Computed values

## Cr-substituted polar orthorhombic Hf0.5Zr0.5O2 with Cr on 12.5% of cation sites and 3.12% of the O sites vacant to compensate it, zero external stress, random alloy modelled by one Hf14Zr14Cr4O62 SQS
r²SCAN+rVV10 results
mean Born effective charge of Cr: 3.38 e
mean Born effective charge of Hf: 5.21 e
mean Born effective charge of Zr: 5.33 e
mean Born effective charge of O: -2.60 e

## the gas-phase dissociation MoO2(OMe)2 → MoO(OMe)2 + O
ωB97M-V//ωB97X-D3(BJ) results
remark: not checked against measurements; a ground state's spin is unsure
bond dissociation energy at 0 K: 6.31 eV

## BaGe [Cmcm, No. 63], crystal structure from r2SCAN, cell edges c, a, b in order of increasing length
HSE06 results
product ρλ of resistivity and mean free path (constant mean free path, along a): 79.9 ×10⁻¹⁶ Ω m²
product ρλ of resistivity and mean free path (constant mean free path, along b): 260 ×10⁻¹⁶ Ω m²
product ρλ of resistivity and mean free path (constant mean free path, along c): 48.3 ×10⁻¹⁶ Ω m²
product ρλ of resistivity and mean free path (constant mean free path, from the conductivity's mean over directions): 81.0 ×10⁻¹⁶ Ω m²

## clean Cu(111) surface, gain peak (mostly the antisymmetric C-H stretch of CH2 bonded to C and S) in the infrared difference spectrum (after less before, reacting groups only, field normal to the surface, 20 cm-1 line width) of the step EtSH → SEt* + H* (EtSH dissociates at a bond to H), 0.9 nm² per periodic cell
r²SCAN+rVV10 results
remark: not checked against measurements; the product may have lower forms
infrared intensity gained (per cell, as that of one line of the same height): 14 km/mol

## amorphous InGaZnO4, O atom (bonded to 1 In, 1 Ga and 1 Zn at 1.85 to 2.12 Å), quenched sample no. 7, free of defects
r²SCAN with semicore states results
remark: such values missed their lab check; a learned potential made the glass
quadrupole coupling C_Q of ¹⁷O: 5.20 MHz

## atomic Cl adsorbed on GaAs(100)-(2×2), ending in As dimers with one H each, at an adsorbate coverage of 0.78 per square nanometre
r²SCAN+rVV10 results
remark: not checked against measurements; a bond of the surface opens
adsorption energy (negative if bound): -2.17 eV
adsorption energy (against half a free Cl2 molecule): -0.86 eV

## gaseous RhF6, 10 Pa mixed with 100 Pa of N2
unimolecular rate theory on ωB97M-V//PBE0-D3(BJ) results
remark: this method missed its lab check on main-group rates; faster routes may be missing
log10 of an upper bound on the total one-step unimolecular decomposition rate in s⁻¹ (100 °C): -5.1
log10 of an upper bound on the total one-step unimolecular decomposition rate in s⁻¹ (200 °C): -1.2
log10 of an upper bound on the total one-step unimolecular decomposition rate in s⁻¹ (300 °C): 1.2
log10 of an upper bound on the total one-step unimolecular decomposition rate in s⁻¹ (400 °C): 2.8
temperature at which an upper bound on the total one-step unimolecular decomposition rate reaches 0.01 s⁻¹: 175 °C

## Au/2H-WS2 (adatom on a free-standing monolayer, ε_xx = ε_yy = +4%)
rev-vdW-DF2 results
remark: not checked against measurements
formation energy when neutral (from fcc Au): 2.52 eV

## fourth transition state in the aqueous cleavage of the Si-Si bond of Si(SiH3)2(OH)-SiH3 (a cluster model of silicon) by water, 4 further explicit waters, in pure water, associative path; at this point: 2 H transfers
ωB97M-V/SMD//B3LYP-D4 results
intrinsic atomic orbital charge on the central Si: 1.02 e
intrinsic atomic orbital charge on the leaving Si: -0.09 e

## AlCpI2 adsorbed on Al-terminated θ-CuAl2(001)
rev-vdW-DF2 results
remark: this method missed its lab check; an adsorbate has partly split
adsorption energy (negative if bound): -2.13 eV
formation energy (against Al(s), CH4(g), HI(g) and H2(g)): 1.75 eV

## gas-phase dissociative electron attachment e⁻ + AlMe2(acac) → AlMe(acac) + CH3⁻, acac: acetylacetonato
B2GP-PLYP-D3(BJ)//ωB97X-D3(BJ) results
remark: not checked against measurements
thermochemical threshold energy at 0 K: 3.74 eV

## RuO4 adsorbed on Si(100)-(2×1), with one Cl on each dimer atom, coverage 0.85 per nm², intact
ωB97M-V//r²SCAN+rVV10 results
remark: not checked against measurements; at best metastable, as a reacted form is lower in r2SCAN+rVV10; a bond of the surface opens
adsorption energy (negative if bound): -3.22 eV

## hydroxylated m-ZrO2(001) with 7.5 bridging OH groups per nm², reaction O-H* + Zr(NMe2)4 → O-Zr(NMe2)3* + HNMe2 (first ligand exchange), in-plane supercell area 1.07 nm²
RPBE//r²SCAN+rVV10 results
remark: not checked against measurements; other bonds change too
reaction energy (from the separated reactants to the separated products): -0.73 eV
reaction energy (from the separated reactants to the adsorbed products, before desorption): -0.26 eV

## the gas-phase reaction MoO2Br2 + cyclo[OSiH2OSiH2OSiH2OSiH2] → MoO2(OSiH2OSiH2OSiH2OSiH2Br)Br, second reactant: a molecular model of a siloxane ring of four Si; surface modeled: silica
PBE0-D3(BJ)//ωB97X-D3(BJ) results
remark: not checked against measurements
reaction enthalpy at 298 K: 3.5 kJ/mol

## isolated system of one neutral beryllium atom and one neutral gallium atom, zero of energy at infinitely separated atoms, lowest electronic state obtained
scalar-relativistic r²SCAN results
remark: not checked against measurements
interaction energy (1.4 Å apart): 5.114 eV
interaction energy (1.5 Å apart): 3.133 eV
interaction energy (1.6 Å apart): 1.774 eV
interaction energy (1.8 Å apart): 0.319 eV
interaction energy (2 Å apart): -0.510 eV
interaction energy (2.2 Å apart): -0.863 eV

## amorphous SiO2 with 4.1 OH/nm², gain peak (mostly the symmetric C-H stretch of CH3 bonded to N) in the infrared difference spectrum (after less before, reacting groups only, field normal to the surface, 20 cm-1 line width) of the step O-H* + O-Hf(C5H5)(NMe2)2* → (O)2Hf(C5H5)(NMe2)* + HNMe2 (earlier: HfCp(NMe2)3 binds at O-H and loses NMe2 as HNMe2), 1.5 nm² per periodic cell
r²SCAN+rVV10 results
remark: such values missed their lab check in r2SCAN+rVV10; one small patch, and a learned potential made the glass; the product may have lower forms
harmonic wavenumber: 2960 cm-1

## NiAl [Pm-3m, No. 221], unsupported nanowire of diameter 1.29 nm with its axis along [100], made, modeled as a periodic Al16Ni16 cell of 32 atoms
r²SCAN results
remark: this method missed its lab check on elements' work functions
work function: 4.41 eV

## the gas-phase dissociative ionization e⁻ + CH2=CF → CH2C + F⁺ + 2 e⁻, parent molecule: 1-fluorovinyl radical
CCSD(T)//ωB97X-D3(BJ) results
remark: not checked against measurements
thermochemical threshold energy at 0 K: 21.16 eV

## wurtzite AlN with charge-compensating vacancies on 4.17% of cation sites and 4.17% of N sites, σ = 0, Al46N46 supercell, monodomain
HSE06 results
piezoelectric constant e33: 1.50 C/m²
piezoelectric constant e31: -0.54 C/m²
piezoelectric constant e15: -0.25 C/m²
piezoelectric constant e31,f of a clamped film: -1.02 C/m²

## gas-phase dissociation TeH(NEtMe) → Te(NEtMe) + H
ωB97M-V//ωB97X-D3(BJ) results
remark: not checked against measurements
bond dissociation energy at 0 K: 2.51 eV

## gas-phase dissociative ionization e⁻ + As(OMe)3 → As(OMe)2⁺ + OCH3 + 2 e⁻
PBE0-D3(BJ)//ωB97X-D3(BJ) results
remark: not checked against measurements
thermochemical threshold energy at 0 K: 10.11 eV

## thermal ALD of NiSi2 on Si-terminated NiSi2(111) from Ni(CH2CHCH2)Cp, then SiCl4, then H2, doses: 10 Pa for 2 s then 100 Pa for 10 s then 100 Pa for 10 s, with 5 s purges
a mean-field microkinetic model on optB88-vdW//rev-vdW-DF2 (worse than guessing on published processes) results
remark: this model missed its lab check; growth from the precursor alone may be false; the model has no sink for the precursor's carbon, so any that stays limits growth; saturation is unsure, as dense layers rebuild the surface; no growth of NiSi2, with solid C favoured; that may be false, as this functional puts deposition too far uphill
net Ni growth per cycle (100 °C): 0.00 atoms/nm²
net Si growth per cycle (100 °C): 0.00 atoms/nm²

## the gas-phase silylation Ti(N(CH3)2)4 + Si2H6 → Ti(N(CH3)2)3(SiH3) + SiH3N(CH3)2
ωB97X-D3(BJ) results
reaction entropy at 298 K and 1 bar: 14.8 J/(mol K)
zero-point contribution to the reaction enthalpy: 5.1 kJ/mol

## the reaction Al(CH3)2Cl* + Ti(CH3)Cl3* → Al(CH3)2Cl2* + Ti(CH3)Cl2* on Al-terminated γ-TiAl(110)
rev-vdW-DF2 results
remark: this method missed its lab check; the saddle is only one stage's, and another may be higher; DFT didn't follow the whole path
activation barrier from the separately adsorbed reactants: 0.86 eV

## NH2NH adsorbed on Mo(110) precovered with 6.2 O per nm², 1.12 nm² cell
rev-vdW-DF2 results
net Bader charge on the adsorbate: -0.40 e
work function change on adsorption: -0.80 eV
highest harmonic wavenumber of the adsorbate: 3362 cm-1

## adsorption layer of N(CH3)2 on the (210) facet of TiSi (silicon termination, cell edges b < c < a), slab cell with a surface area of 0.97 nm²
r²SCAN+rVV10//rev-vdW-DF2 results
remark: not checked against measurements; the surface itself rearranges; a forced packing, past saturation
mean formation energy per adsorbate (7.2 per nm², against CH4(g), NH3(g) and H2(g)): 2.56 eV

## the gas-phase dissociation Cr(CO)6⁺ → Cr(CO)5 + CO⁺
ωB97M-V//ωB97X-D3(BJ) results
remark: not checked against measurements; far from the other functionals; the double hybrid and the other functionals disagree; may be wrong, to judge by measurements
dissociation energy at 0 K: 8.10 eV

## gas-phase reaction BCl2(NHMe) → BHCl2 + HN=CH2
transition-state theory on ωB97M-V//PBE0-D3(BJ) results
remark: not checked against measurements
log10 of the high-pressure rate constant in s⁻¹ (200 °C): -17.6
log10 of the high-pressure rate constant in s⁻¹ (300 °C): -12.3
log10 of the high-pressure rate constant in s⁻¹ (400 °C): -8.5

## CaPdCd [Pnma, No. 62], r²SCAN meta-GGA geometry, axes labelled c, a, b from longest to shortest
HSE06 results
ballistic conductance per area (across the (111) plane): 0.523 ×10¹⁵ S/m²

## the reaction SiH4* + Br* → SiH3* + HBr* on Si-terminated tetragonal MoSi2(112)
optB88-vdW//rev-vdW-DF2 results
remark: the same calculation in rev-vdW-DF2 missed its lab check
activation barrier from the separately adsorbed reactants: 1.43 eV

## W(100) substrate with a pseudomorphic Ag coating, 1 monolayer
r²SCAN+rVV10 results
remark: the slab's magnetism may be an artefact
work function: 4.42 eV
shortest distance from the first layer to substrate W: 2.89 Å
Bader charge per atom of the first layer: -0.27 e
magnitude of the top layer's Hirshfeld spin moment per atom: 0.03 μB
top layer's d-band centre relative to the Fermi level: -4.36 eV

## amorphous Ta2O5 with 4.7 OH/nm², reaction Ru(EtCp)2 → Ru(EtCp)* + EtCp* (Ru(EtCp)2 = bis(ethylcyclopentadienyl)ruthenium), in-plane cell area 1.27 nm²
HSE06-D3(BJ)//r²SCAN+rVV10 results
remark: r2SCAN+rVV10 missed its lab check on barriers; a lower path may exist; one patch of a glass that a learned potential made; the slab has a lower form
activation barrier (from the adsorbed state): 3.22 eV
transition-state energy (relative to the separated reactants): 1.59 eV